Computed values

crystal	case	functional	remark	result
one excess H2O in molecular or dissociated (2 OH) form in a-InGaZnO₄ generated by melt quenching at 270 K/ps	mean over sites beside voids	r²SCAN	a learned potential made the glass; not checked against measurements, and a related check on crystals missed	energy of two hydroxyls relative to the intact molecule -0.65 eV
the gas-phase reaction AsEt3 + HF → AsEt2F + C2H6	-	ωB97M(2)//PBE0-D3(BJ)	not checked against measurements; the barrier from the reactants' complex may be much higher	ΔH^‡ at 298 K for one step, referenced to isolated reactants 203.9 kJ/mol